harmonic transition-state theory on r2SCAN+rVV10//rev-vdW-DF2 predicts that the reaction Al(CH3)2Cl* → Al(CH3)Cl* + CH3* on Al-terminated θ-CuAl2(001) precovered with 15.7 Al per nm² (periodic surface cell of 1.46 square nanometres) (remark: the same calculation in rev-vdW-DF2 missed its lab check on clean surfaces' barriers; may be too fast, as any rise to the separated fragments isn't counted) has a log10 of the forward rate constant in s⁻¹ (200 °C) of 11.1, a log10 of the forward rate constant in s⁻¹ (300 °C) of 11.3, a log10 of the forward rate constant in s⁻¹ (400 °C) of 11.5 and a log10 of the reaction probability per collision from the gas (300 °C) of 0.0. optB88-vdW//rev-vdW-DF2 gives the reaction H2* → 2 H* on Ru(0001) precovered with 1.9 acac per nm² (1.59 nm² cell, acac: acetylacetonate) (remark: the same calculation in rev-vdW-DF2 missed its lab check on clean surfaces' barriers; an adsorbed state may be short-lived) an activation barrier from the adsorbed reactant of 0.13 eV. r2SCAN+rVV10 gives centrosymmetric orthorhombic (Pbcn) HfO2 with Ti dopants on 3.12% of the metal sites (zero stress, one Hf31TiO64 special quasirandom structure (SQS)) an effective coordination number of Ti of 5.6, a mean bond length of Ti of 1.972 Å, an effective coordination number of Hf of 5.8, a mean bond length of Hf of 2.080 Å, an effective coordination number of O of 2.9 and a mean bond length of O of 2.076 Å. transition-state theory on r2SCAN+rVV10 predicts that the reaction SiH2Cl2(g) → SiHCl2* + H* (dissociative adsorption) at two neighbouring top atoms (bare Si and bare Si) on H-covered Si(111) surface, apart from the reacting sites (1.15 nm² simulation cell) (remark: this method missed its lab check on barriers) has a log10 of the rate constant of crossing the barrier in s⁻¹ (from the adsorbed state, 800 °C) of 11.9. PBEsol + Boltzmann transport with a constant mean free path gives BeSiZr (space group P6_3/mmc, #194) (r2SCAN-relaxed structure) (remark: not checked against measurements) a transverse orbital magnetoresistance Δρ/ρ (averaged over three axes, with field times mean free path at 100 T nm) of 8.9 %, a transverse orbital magnetoresistance Δρ/ρ (averaged over three axes, with field times mean free path at 1000 T nm) of 180 %, a longitudinal orbital magnetoresistance Δρ/ρ (averaged over three axes, with field times mean free path at 100 T nm) of 5.9 % and a longitudinal orbital magnetoresistance Δρ/ρ (averaged over three axes, with field times mean free path at 1000 T nm) of 65 %. r²SCAN predicts that one N atom replacing one O atom in a-InGaZnO4 cooled at a rate of 3 K ps⁻¹ (Fermi level at the conduction band edge, reference states ½N2 and ½O2, oxygen site with original nearest neighbors Zn (1.97 Å) and In (2.10, 2.27, 2.45 Å)) (remark: a learned potential made the glass; not checked against measurements, and a related check on crystals missed; one site in one model) has a formation energy (charge +1) of 5.24 eV and a formation energy (charge -1) of 4.16 eV. HSE06 ΔSCF on r2SCAN+rVV10 geometries predicts that a surface Sn atom (bonded to 5 O, and to O of the adsorbate; 1.4 Å below the adsorbate-free surface's top heavy atom) beside the adsorbed product of the step MoO2Cl2 → MoO2Cl* + Cl* on bare r-SnO2(110) (rutile phase) (adsorbed at an areal density of 0.78/nm²) (remark: its lab check passed, but had no case like this; its calibration, in a metal, may not carry over; the product may have lower forms) has a core-level Sn 3d5/2 binding energy (from the vacuum level of the adsorbate-free surface, calibrated to one measured line) of 493.66 eV. HSE06 gives F on O's site next to interstitial H in monoclinic HfO2 (space group P21/c) (on the O site with 3 Hf neighbours at a mean 2.08 Å, net spin 1 μB at charge +1 and 0 μB at charge 0, in a metastable form at charge +1) (remark: one charge is never the lowest (negative U)) a mass-weighted displacement ΔQ between the charge states (+1/0) of 3.75 amu^½ Å and a largest displacement of an atom between the charge states (+1/0) of 0.90 Å. RPBE//rev-vdW-DF2 gives the H-transfer step from adsorbed CH2CHCHC to the Ni(111) surface, CH2CHCHC* → CHCHCHC* + H* an activation barrier from the adsorbed reactant of 0.76 eV. scalar-relativistic CCSD(T) gives the isolated neutral F–Se diatomic system (b = 0 trajectory on the lowest electronic state found, as a function of relative translational energy) (remark: not checked against measurements) a distance of closest approach (at 1000 eV) of 0.4245 Å and a distance of closest approach (at 3000 eV) of 0.2773 Å. RPBE//r2SCAN+rVV10 predicts that methanesulfonic acid adsorbed on Mo(110) (clean surface) (1.12 nm² periodic slab model) (remark: not checked against measurements; a lower, reacted state exists) has a molecular adsorption energy (negative if bound) of -0.01 eV. HSE06 on r2SCAN geometries predicts that an O atom (neighbours Ga at 1.91 Å (which has 4 O), Ga at 1.93 Å (4 O), Zn at 2.07 Å (4 O), Zn at 2.24 Å (4 O); 2.84 Å from the defect) at an O vacancy (charge +1; the missing O was bonded to 1 Ga and 3 Zn; nearest metals Zn at 1.6 Å, Zn at 1.7 Å, Zn at 2.4 Å, Ga at 3.1 Å and Ga at 3.3 Å) in amorphous Ga-Zn oxide (Ga:Zn = 1:1) (remark: not checked against measurements; a learned potential made the glass; this form is never the stable one in HSE06) has an isotropic ¹⁷O hyperfine coupling of -34.4 MHz, a principal ¹⁷O hyperfine value (smallest in size) of -28.6 MHz, a principal ¹⁷O hyperfine value (middle in size) of -28.7 MHz and a principal ¹⁷O hyperfine value (largest in size) of -45.8 MHz. r2SCAN-D4/SMD//B3LYP-D4 predicts that the aqueous cleavage of the Si-N bond of Si(OH)2-NH in the ring Si(OH)2NH(SiH2NH)3 (a cluster model of silicon nitride) by water (associative route in pure H₂O, 3 explicit waters in addition to the reactants) (remark: this method missed its lab check) has a Gibbs energy of the reactant complex relative to the separated reactants (25 °C) of 6.3 kJ/mol, a Gibbs energy of the first transition state relative to the separated reactants (Si-O forms, 25 °C) of 59.3 kJ/mol, a Gibbs energy of the first intermediate relative to the separated reactants (adduct, 25 °C) of 55.2 kJ/mol, a Gibbs energy of the second transition state relative to the separated reactants (3 H transfers, 25 °C) of 69.2 kJ/mol, a Gibbs energy of the second intermediate relative to the separated reactants (adduct, 25 °C) of 36.5 kJ/mol and a Gibbs energy of the third transition state relative to the separated reactants (Si-N breaks, 25 °C) of 39.2 kJ/mol. dielectric-dependent range-separated hybrid r2SCAN predicts that H_Se in free-standing monolayer 2H-MoSe2 (remark: such values missed their lab check) has a transition level above valence band (+1/0) of 0.77 eV, a transition level below conduction band (+1/0) of 1.67 eV, a transition level relative to the vacuum level (+1/0) of -5.22 eV, a transition level above valence band (0/-1) of 1.61 eV, a transition level below conduction band (0/-1) of 0.82 eV and a transition level relative to the vacuum level (0/-1) of -4.37 eV. HSE06 predicts that a Si dangling bond (backed by three Si, a centre of the Pb family) near the interface of SiO2 on Si(111) (0.9 Å into the Si from interface 2) (remark: one site in one model) has a net spin moment (charge state 0) of 1 μB, a length of the Si atom's shortest bond, to Si (charge state 0) of 2.329 Å, an intrinsic atomic orbital (IAO) charge of the Si atom (charge state 0) of -0.01 e and a largest Hirshfeld spin of one atom, on Si (charge state 0) of 0.58 μB. LC-ωPBE-D3(BJ)/SMD//B3LYP-D4 predicts that the conversion of SiH2F(SiH3) and H2O to HF and SiH2(OH)(SiH3) in an aqueous medium (1 mol dm⁻³ in pure water, undissociated forms, no explicit solvent) (remark: checked against only a few measurements; the continuum hydrates HF too weakly) has a Gibbs energy of reaction at 25 °C of 30.9 kJ/mol. PBEsol ΔSCF on r2SCAN+rVV10 geometries predicts that a Cl atom (bonded to Si, and to Ni of the surface; one of 2 alike) of intact adsorbed SiHCl3 on clean (010) face of orthorhombic NiSi (Pnma, shortest axis b) (adsorbed at an areal density of 0.89/nm²) (remark: not checked against measurements; the thin slab distorts; the surface is metastable, as it has a lower form; at best metastable, as a reacted form is lower) has a core-level Cl 2p3/2 binding-energy shift (relative to Cl bonded to Si in gaseous SiHCl3, after adding the adsorbate-free surface's work function) of -3.28 eV. scalar-relativistic r2SCAN predicts that an isolated pair of neutral V and Pt atoms (lowest electronic state found, classical scattering by the repulsive part of the potential, by centre-of-mass energy) (remark: not checked against measurements) has a momentum-transfer cross section (at 100 eV) of 4.11 Å², a momentum-transfer cross section (at 300 eV) of 2.70 Å², a momentum-transfer cross section (at 1000 eV) of 1.56 Å² and a momentum-transfer cross section (at 3000 eV) of 0.848 Å². r²SCAN gives Pd on Si's site in 4H-SiC (space group P63mc) (4H polytype, hexagonal (h) Si site, charge -1, 3 unpaired electrons) a displacement of Pd from the lattice site of 0.01 Å. ωB97M-V//ωB97X-D3(BJ) predicts that the gas-phase dissociative electron attachment e⁻ + HfCpH3 → HfH3⁻ + Cp (remark: not checked against measurements; a ground state's spin is unsure) has a thermochemical threshold energy at 0 K of 4.55 eV. transition-state theory on r2SCAN+rVV10 predicts that the reaction O-[C3H9Si]* + HfCl4 → O-HfCl3* + [C3H9Si]Cl at a full inhibitor layer of (dimethylamino)trimethylsilane (bound by SiMe3(NMe2) + H* → SiC3H9* + C2H7N; 2.0 per nm²), less one molecule per cell, on β-phase Si3N4(0001) covered by 6.0 OH and 6.0 NH per nm² (A = 1.50 nm², P = 10 Pa) (remark: not checked against measurements; the slab has a lower form; with estimated vibrations) has a log10 of the prefactor of the reaction from the adsorbed state in s⁻¹ (250 °C) of 13.1 and a log10 of the rate constant of the reaction from the adsorbed state in s⁻¹ (250 °C) of -19.8. PBE0-D3(BJ)/SMD//B3LYP-D4 predicts that the aqueous Ge–Si oxidation reaction between H2O2 and the GeF3–SiH3 molecular cluster model of SiGe (with 3 extra water molecules treated explicitly, 1 mol L⁻¹ etchant, oxidation via a multistep mechanism) (remark: this method missed its lab check; the change with temperature is unreliable; another path, with a much lower barrier, may be taken instead; ωB97M-V's barriers for Ge and SiGe are far above those from measured etch rates) has a log10 of the Eyring rate per bond in s⁻¹ (80 °C, 1 mol/L of etchant) of 6.5. ωB97M-V//r2SCAN+rVV10 predicts that the etch step *Ga + *OH + HCl(g) → *Ga-Cl + H2O(g) (HCl turning OH into H2O) on slab of GaN(0001) passivated with OH on ¾ of its uppermost Ga atoms and H2O on the remaining ¼ (in-plane supercell area: 1.05 nm2) (remark: not checked against measurements; a higher saddle may lie on the way; other bonds change too; the polar slab has an unscreened field; the saddle covers only a later part of the step; the saddle covers only part of the step; the saddle may be that of another motion; the surface is metastable, as it has a lower form) has a reverse barrier (from the adsorbed products) of 0.20 eV. r2SCAN+rVV10 gives vacancy-compensated Co-doped Hf0.5Zr0.5O2 (monoclinic, P21/c) with 9.38% Co on cation sites and 4.69% vacancies on O sites (zero stress, one Zr15Hf14Co3O61 special quasirandom structure (SQS)) a mean Bader charge of Co of 1.37 e, a mean Bader charge of Hf of 2.71 e, a mean Bader charge of Zr of 2.67 e and a mean Bader charge of O of -1.35 e. r2SCAN-D4/SMD//B3LYP-D4 gives the aqueous reaction between the OH⁻ anion and Si(OH)3-H that breaks the Si–H bond (3 additional explicit H₂O, etchant at 1 mol L⁻¹, alternative pathway (associative) rather than the lowest found) (remark: this method missed its lab check) a Gibbs energy barrier at 25 °C (largest rise from the reactants or any minimum reached first) of 51.9 kJ/mol. r2SCAN+rVV10 gives the etch step HCl(g) → Cl (on 1 Ti) + H (on 1 O) (HCl splitting its H-Cl bond, starting over Ti and O) on hydroxylated anatase TiO2(001), with 4.7 terminal OH per nm² (1.28 nm² cell) (remark: not checked against measurements; other bonds change too) an energy of the same dissociation (from the separated reactants to its lowest product found, which may be bonded otherwise than in the equation) of -0.70 eV. PBEsol at r2SCAN's lattice gives the nitrogen-zinc pair (N_O–Zn_In) in bixbyite In2O3 (charge +1, C1 symmetry, local vibrational mode: the only one, mainly a stretch of O-N) (remark: its lab check passed, but had no case like this) a harmonic wavenumber of 1003 cm-1. HSE06 + Boltzmann transport with a constant mean free path gives InTe (space group Fm-3m, #225) (r2SCAN-relaxed structure) (remark: the same calculation in r2SCAN missed its lab check; without dispersion, so weakly bound layers or chains may lie too far apart) an apparent carrier density from the size of the mean Hall coefficient at 295 K of 1.70 ×10²² cm⁻³ and a Hall mobility at 295 K per nm of mean free path of 3.01 cm²/(V s). r2SCAN+rVV10 predicts that isolated Hf atom on a suspended pristine 1H-MoSe2 monolayer (in the ground-state configuration) (remark: a lower state that displaces an atom of the sheet isn't counted) has a distance from the sheet's mid-plane of 0.00 Å, a Bader charge of Hf of 1.67 e, a Hirshfeld moment of Hf of 0.00 μB, a net spin moment of 0 μB, a shortest Hf-Se distance of 2.50 Å and a shortest Hf-Mo distance of 2.50 Å. HSE06 gives an O vacancy in an a-Al2O3 stack contacted on both sides by TiN(001) electrodes (in amorphous Al2O3, 5.4 Å from the outermost electrode layer at interface 1, site with 3 Al nearest neighbours, areal density 8.6×10¹³ cm⁻²) (remark: one site in one model) a charge state at the electrode's Fermi level of 2 e, a number of Bader electrons that the electrode gains from the defect of 1.35 and a shortest distance across the vacancy, Al-Al of 3.96 Å. r2SCAN on r2SCAN+rVV10 geometries gives a surface Si atom (bonded to 2 Co, and to 2 Cl and Ta of the adsorbate; 0.9 Å above the adsorbate-free surface's top heavy atom) beside reacted TaCl5 (split into Cl3Ta (on Co and Si), Cl (on Si) and Cl (on Co and Si)) on CoSi2(111) (bare, Si-Co-Si termination) (adsorbed at an areal density of 0.91/nm²) (remark: other products may be lower) a Bader charge of Si (ground state) of 1.16 e and a Bader charge of Si (with the core hole, counting its charge) of 0.47 e. rev-vdW-DF2 gives the reaction Ti(N(CH3)2)2(NH3)(Cp)* → Ti(N(CH3)2)2(NH2)(Cp)* + H* on N/Ti-terminated TiN(100) (remark: the barrier may be too low, as DFT didn't follow the whole path) a N-H distance in the transition state (breaking bond) of 1.39 Å, a magnitude of the transition state's imaginary frequency (rigid slab) of 1249 cm-1, a net Bader charge on the adsorbate in the transition state of -0.63 e and a zero-point correction to the forward barrier of -0.17 eV.